With r²SCAN+U, scaled to measurement, we obtain for CuMg₂GaS₄ (copper magnesium gallium sulfide) (I4̄2m, No. 121) a r²SCAN+U emission energy E_em of Mn²⁺ of 2.14 eV.